Computed values

compound & case & theory & remark & result \\
\hline
a-InGaZnO₄ model prepared by cooling at 3 K/ps & Ga atom (bonded to 4 O; 2.73 Å from the defect) at an O vacancy holding one H (charge -1; as H on metal; the missing O was bonded to 3 Ga; nearest metals Ga at 1.7 Å, Ga at 2.0 Å, Ga at 2.2 Å, Ga at 3.0 Å and Zn at 3.3 Å) & HSE06 on r²SCAN geometries & such values missed their lab check; a learned potential made the glass; metals trap two of the electrons, and in HSE06 such forms are almost never as stable as charge +1 & quadrupole coupling C_Q of ⁷¹Ga 24.8 MHz \\
reaction Mo(acac)3* + O* → Mo(CH3C(O)CC(CH3)O)(acac)2* + OH* on Mo(110) precovered with 6.8 O per nm² & 1.75 nm² cell, acac: acetylacetonate & rev-vdW-DF2 & this method missed its lab check on clean surfaces' barriers; close to its periodic image, so may depend on the cell's size; the clean surface's cell may differ in width & energy of the transition state less that on the clean surface, both relative to the gas 2.53 eV \\
amorphous phase of In-Ga-Zn-O with 1:1:4 cation stoichiometry & Zn atom (bonded to 4 O; 3.32 Å from the defect) at interstitial H (charge -1; as H on metal; nearest metals Zn at 1.9 Å, In at 1.9 Å, Zn at 2.2 Å, Zn at 2.5 Å and Zn at 3.2 Å) & r²SCAN & such values missed their lab check; a learned potential made the glass; usually not the lowest form at this charge; includes a lasting rearrangement of the glass & quadrupole coupling C_Q of ⁶⁷Zn 13.4 MHz; field-gradient asymmetry η 0.64 \\
InP(110) (clean surface) & reaction Sb(CH3)3(g) → Sb(CH3)2* + CH3* (dissociative adsorption; Sb(CH3)2 goes to the P atom and CH3 to the In atom) at two top atoms that face each other across a trough (bare In and bare P), in-plane supercell area of 1.47 nm² & r²SCAN+rVV10 & charges from the smooth valence density & Bader charge of the reacting In atom at the transition state 0.97 e; Bader charge of the reacting P atom at the transition state -0.89 e; Bader charge of the reacting Sb atom at the transition state 1.04 e; Bader charge of the reacting C atom at the transition state -0.45 e \\